Computed values

According to HSE06 ΔSCF, an Al atom (bonded to 4 O at 1.80 to 1.98 Å and 1 Al at 2.71 Å; 1.5 Å from the defect's centre; 1.5 Å into the amorphous Al2O3 from the interface at the C face (000-1) of 4H-SiC) at an O vacancy (charge 0; 2.1 Å into the amorphous Al2O3 from the interface at the C face (000-1) of 4H-SiC) in a stack of Al₂O₃/4H-SiC(0001) interface (remark: atoms' shifts narrowly missed their lab check; one small model of the interface; the frozen core made Al's shifts 12% off in test molecules) has an Al 2p binding energy shift with respect to the same atom without the defect of -0.91 eV. At the PBEsol ΔSCF on HSE06 geometries level, an Al atom (bonded to 4 O at 1.75 to 1.78 Å; 2.2 Å from the defect's centre; 4.4 Å into the amorphous Al2O3 from the interface at the Ga face (0001) of Al0.25Ga0.75N) at interstitial H (charge +1; 4.9 Å into the amorphous Al2O3 from the interface at the N face (000-1) of Al0.25Ga0.75N) in a stack of Al2O3 on Al0.25Ga0.75N(0001) (remark: atoms' shifts narrowly missed their lab check; one small model of the interface; the glass has partly ordered; the frozen core made Al's shifts 12% off in test molecules) shows an Al 2p binding energy shift with respect to the same atom without the defect of 1.12 eV, an initial-state term of ΔE_B(Al 2p) relative to the same atom in the defect-free model of 1.11 eV and a ΔE_B^final(Al 2p), screening term only, vs. the same atom without the defect of 0.01 eV. According to PBEsol ΔSCF on HSE06 geometries, an Al atom (bonded to 4 O at 1.75 to 1.84 Å; 3.0 Å from the defect's centre; 5.4 Å into the amorphous Al2O3 from the interface) at an O vacancy (charge +2; 5.2 Å into the amorphous Al2O3 from the interface) in a stack of bilayer of a-Al₂O₃ on top of a-SiO₂ (remark: atoms' shifts narrowly missed their lab check; one small model of the interface; includes a wider rearrangement of the stack; the frozen core made Al's shifts 12% off in test molecules) has an Al 2p binding energy shift with respect to the same atom without the defect of 0.33 eV, an initial-state term of ΔE_B(Al 2p) relative to the same atom in the defect-free model of 0.38 eV and a ΔE_B^final(Al 2p), screening term only, vs. the same atom without the defect of -0.05 eV. According to HSE06 ΔSCF on r2SCAN geometries, a phosphorus atom occupying a silicon lattice site paired with an aluminum atom occupying a silicon lattice site in 4H-silicon carbide (P6₃mc) (4H polytype, charge 0, on the Si site with 4 C at 1.88 to 1.89 Å, atom: Al with 4 C at 1.96 to 2.01 Å, part of the defect) (remark: such values missed their lab check, which had only other elements) has an Al 2p BE shift referenced to the aluminum-on-silicon defect with charge -1 of 0.51 eV. According to r2SCAN ΔSCF, a silicon atom occupying a hafnium lattice site paired with an aluminum atom occupying a hafnium lattice site in ordered Hf₀.₅Zr₀.₅O₂ (Pc) (polar orthorhombic phase, Hf and Zr in alternate (001) planes, charge -1, atom: Al with 6 O at 1.88 to 2.01 Å, part of the defect) (remark: such values missed their lab check, which had only other elements) has an Al 2p BE shift referenced to the aluminum-on-hafnium defect with charge -1 of -0.16 eV, an initial-state contribution to the Al 2p core-level shift relative to substitutional Al on the Hf site in charge state -1 of -0.21 eV and a final-state screening term in ΔE_B(Al 2p) relative to Al_Hf(q = -1) of 0.05 eV. According to PBEsol ΔSCF on HSE06 geometries, an Al atom (bonded to 4 O at 1.76 to 1.88 Å and 1 N at 1.98 Å; bonded to the added N; 3.2 Å into the amorphous Al2O3 from the interface) at an O vacancy with added N (charge +5; 5.0 Å into the amorphous Al2O3 from the interface) in a stack of bilayer of a-Al₂O₃ on top of a-InGa₃Zn₂O₈ (remark: atoms' shifts narrowly missed their lab check; one small model of the interface; includes a wider rearrangement of the stack; atoms move off their sites; the frozen core made Al's shifts 12% off in test molecules) has an Al 2p binding energy shift with respect to the same atom without the defect of 0.94 eV, an initial-state term of ΔE_B(Al 2p) relative to the same atom in the defect-free model of 1.03 eV and a ΔE_B^final(Al 2p), screening term only, vs. the same atom without the defect of -0.09 eV. At the r2SCAN ΔSCF on HSE06 geometries level, an Al atom (bonded to 4 O at 1.72 to 1.77 Å; 2.0 Å from the defect's centre; 1.1 Å into the amorphous Al2O3 from the interface) at an O vacancy (charge +2; 0.5 Å into the amorphous Al2O3 from the interface) in a stack of bilayer of a-ZrO₂ on top of a-Al₂O₃ (remark: atoms' shifts narrowly missed their lab check; one small model of the interface; includes a wider rearrangement of the stack; the frozen core made Al's shifts 12% off in test molecules) shows an Al 2p binding energy shift with respect to the same atom without the defect of 0.33 eV. At the r2SCAN ΔSCF on HSE06 geometries level, an Al atom (bonded to 4 N at 1.79 to 1.90 Å; 1.8 Å from the defect's centre; 1.5 Å into the Al0.25Ga0.75N from the interface at the N face (000-1) of Al0.25Ga0.75N) at an N dangling bond (backed by two Ga and one Al) (charge -1; 1.0 Å into the Al0.25Ga0.75N from the interface at the N face (000-1) of Al0.25Ga0.75N) in a stack of SiO₂ on polar Al₀.₂₅Ga₀.₇₅N surfaces (remark: atoms' shifts narrowly missed their lab check; one small model of the interface; the frozen core made Al's shifts 12% off in test molecules) shows an Al 2p binding energy shift with respect to the same atom without the defect of -1.15 eV. According to PBEsol ΔSCF on HSE06 geometries, an Al atom (bonded to 1 H at 1.67 Å and 3 O at 1.73 to 1.77 Å; bonded to the added H; 0.4 Å into the amorphous Al2O3 from the interface) at an O vacancy with added H (charge +1; 0.8 Å into the amorphous In3GaZn2O8 from the interface) in a stack of bilayer of a-Al₂O₃ on top of a-In₃GaZn₂O₈ (remark: atoms' shifts narrowly missed their lab check; one small model of the interface; the frozen core made Al's shifts 12% off in test molecules) has an Al 2p BE shift (reference: mean peak position inside the amorphous Al₂O₃, defect absent) of 0.17 eV, an Al 2p core-level shift in the initial-state approximation, relative to the average for atoms inside the amorphous Al₂O₃ in the absence of the defect of 0.51 eV and a core-hole relaxation contribution to the Al 2p chemical shift vs. the defect-free a-Al₂O₃ interior average of -0.34 eV. At the PBEsol ΔSCF on r2SCAN geometries level, copper at an interstitial site paired with a zinc atom occupying an aluminum lattice site in α-alumina (R3̄c) (charge 0, atom: Al with 6 O at 1.78 to 2.17 Å and 1 Cu at 2.17 Å, 2.2 Å from the defect) (remark: such values missed their lab check, which had only other elements) shows a change in aluminum 2p binding energy from its perfect-crystal value of -0.29 eV. According to r2SCAN ΔSCF, an Al atom (bonded to 4 O at 1.75 to 1.91 Å and 1 F at 1.81 Å; bonded to the added F; 3.0 Å into the amorphous Al2O3 from the electrode's outer plane) at F on O's site (1.8 Å into the amorphous Al2O3 from the electrode's outer plane) in a stack of amorphous Al₂O₃ sandwiched between W(110) electrodes with 6.2 additional O atoms/nm² (remark: atoms' shifts narrowly missed their lab check; one small model of the interface; the stack has a lower, rebuilt form; includes a wider rearrangement of the stack; atoms move off their sites; the frozen core made Al's shifts 12% off in test molecules) has an Al 2p binding energy shift with respect to the same atom without the defect of 0.04 eV. According to r2SCAN ΔSCF, a zirconium atom occupying an aluminum lattice site paired with a carbon atom occupying a nitrogen lattice site in wurtzite aluminum nitride (P6₃mc) (charge 0, atom: Al with 3 N at 1.90 Å and 1 C at 1.92 Å, 1.9 Å from the defect) (remark: such values missed their lab check, which had only other elements) has a change in aluminum 2p binding energy from its perfect-crystal value of -0.59 eV, an initial-state Al 2p binding-energy shift with respect to the pristine crystal of -0.42 eV and a screening contribution to the Al 2p binding-energy shift with respect to the pristine crystal of -0.17 eV. At the LAK ΔSCF on r2SCAN geometries level, an Al atom (bonded to 8 Ti at 2.65 to 2.81 Å and 1 Y at 3.41 Å; bonded to the added Y; 0.3 Å into the electrode from the electrode's outer plane) at Y on Hf's site (2.9 Å into the monoclinic HfO2(001) from the electrode's outer plane) in a stack of monoclinic HfO₂(001) sandwiched between Ti₃AlC(001) electrodes (remark: atoms' shifts narrowly missed their lab check; one small model of the interface; the stack's own moments are left out; the frozen core made Al's shifts 12% off in test molecules) shows an Al 2p binding energy shift with respect to the same atom without the defect of -0.08 eV. At the r2SCAN ΔSCF on HSE06 geometries level, an Al atom (bonded to 5 O at 1.75 to 2.01 Å; 3.0 Å from the defect's centre; 3.1 Å into the amorphous Al2O3 from the interface) at an O vacancy with added S (charge +6; 0.9 Å into the amorphous Al2O3 from the interface) in a stack of bilayer of a-Al₂O₃ on top of a-InGaZn₄O₇ (remark: atoms' shifts narrowly missed their lab check; one small model of the interface; includes a wider rearrangement of the stack; an unsure alignment; atoms move off their sites; the passivant doesn't stay bonded at the defect; the frozen core made Al's shifts 12% off in test molecules) shows an Al 2p binding energy shift with respect to the same atom without the defect of 1.64 eV. At the LAK ΔSCF on r2SCAN geometries level, an Al atom (bonded to 5 O at 1.93 to 2.13 Å and 1 C at 1.94 Å; bonded to the added C; 4.0 Å into the amorphous Al2O3 from the electrode's outer plane) at C on O's site (2.1 Å into the amorphous Al2O3 from the electrode's outer plane) in a stack of amorphous Al₂O₃ sandwiched between TaN(001) electrodes with 4.8 additional O atoms/nm² (remark: atoms' shifts narrowly missed their lab check; one small model of the interface; the stack has a lower, rebuilt form; the frozen core made Al's shifts 12% off in test molecules) shows an Al 2p binding energy shift with respect to the same atom without the defect of -1.13 eV. At the PBEsol ΔSCF on r2SCAN geometries level, hydrogen at an interstitial site paired with a calcium atom occupying a lanthanum lattice site in rhombohedral lanthanum aluminate (R3̄c) (charge 0, atom: Al with 6 O at 1.82 to 2.05 Å, 2.0 Å from the defect) (remark: such values missed their lab check, which had only other elements) shows a change in aluminum 2p binding energy from its perfect-crystal value of 0.20 eV. At the r2SCAN ΔSCF on HSE06 geometries level, an Al atom (bonded to 1 H at 1.70 Å and 4 As at 2.44 to 2.76 Å; bonded to the added H; 3.9 Å into the Al0.25Ga0.75As from the interface) at interstitial H (charge -1; 4.8 Å into the Al0.25Ga0.75As from the interface) in a stack of pseudomorphic Al0.25Ga0.75As on GaAs(001) (remark: atoms' shifts narrowly missed their lab check; one small model of the interface; the alloy is an ordered stand-in; the frozen core made Al's shifts 12% off in test molecules) shows an Al 2p binding energy shift with respect to the same atom without the defect of -0.73 eV. According to PBEsol ΔSCF on r2SCAN geometries, a germanium atom occupying an yttrium lattice site paired with an aluminum atom occupying an yttrium lattice site in cubic yttrium oxide (charge -1, on the Y site with 6 O at 2.25 to 2.33 Å and the Y site with 6 O at 2.28 Å, atom: Al with 4 O at 1.80 to 1.89 Å, part of the defect) (remark: such values missed their lab check, which had only other elements) has an Al 2p BE shift referenced to the aluminum-on-yttrium defect with charge 0 of -0.59 eV. At the r2SCAN ΔSCF on HSE06 geometries level, an Al atom (bonded to 1 F at 1.79 Å, 3 O at 1.83 to 1.90 Å and 1 As at 2.51 Å; bonded to the added F; 1.6 Å into the amorphous Al2O3 from the interface) at an As dangling bond (backed by two Ga and one In) with added F (charge -2; 0.7 Å into the amorphous Al2O3 from the interface) in a stack of Al₂O₃ on (110) In₀.₅Ga₀.₅As (remark: atoms' shifts narrowly missed their lab check; one small model of the interface; the alloy is an ordered stand-in; the passivant doesn't stay bonded at the defect; the defect has rebonded away from its first site; the frozen core made Al's shifts 12% off in test molecules) shows an Al 2p binding energy shift with respect to the same atom without the defect of -1.30 eV. At the r2SCAN ΔSCF on HSE06 geometries level, an Al atom (bonded to 4 N at 1.89 to 1.91 Å; 3.3 Å from the defect's centre; 3.3 Å into the Al0.25Ga0.75N from the interface at the metal face (0001) of Al0.25Ga0.75N) at interstitial H (charge +1; 1.4 Å into the Al0.25Ga0.75N from the interface at the metal face (0001) of Al0.25Ga0.75N) in a stack of Si₃N₄ on polar Al₀.₂₅Ga₀.₇₅N surfaces (remark: atoms' shifts narrowly missed their lab check; one small model of the interface; the frozen core made Al's shifts 12% off in test molecules) shows an Al 2p CLS vs. the mean BE in the defect-free Al₀.₂₅Ga₀.₇₅N interior of 0.35 eV. According to HSE06 ΔSCF on r2SCAN geometries, copper at an interstitial site paired with an aluminum atom occupying a hafnium lattice site in baddeleyite-type hafnium oxide (charge 0, atom: Al with 5 O at 1.79 to 2.04 Å and 1 Cu at 2.42 Å, part of the defect) (remark: such values missed their lab check, which had only other elements) has an Al 2p BE shift referenced to the aluminum-on-hafnium defect with charge -1 of 0.01 eV. According to LAK ΔSCF on r2SCAN geometries, an Al atom (bonded to 4 O at 1.78 to 1.90 Å and 1 Mo at 3.14 Å; 2.2 Å from the defect's centre; 2.4 Å into the amorphous Al2O3 from the electrode's outer plane) at an O vacancy (1.2 Å outside the electrode's outer plane) in a stack of amorphous Al₂O₃ sandwiched between Mo(110) electrodes with 6.2 additional O atoms/nm² (remark: atoms' shifts narrowly missed their lab check; one small model of the interface; the stack has a lower, rebuilt form; the shift's zero is unsure by a few tenths of an eV; the frozen core made Al's shifts 12% off in test molecules) has an Al 2p binding energy minus its average over sites 3 to 5.5 Å from the metal in amorphous Al₂O₃ without the defect of -1.18 eV.